compound  symmetry  method  formation energy of a 5 nm particle, from slabs that a learned potential relaxed and DFT didn't [eV per atom]
SrTiSi2O7  Cmcm  r2SCAN+rVV10, with faces that a learned potential relaxed and DFT didn't  -3.159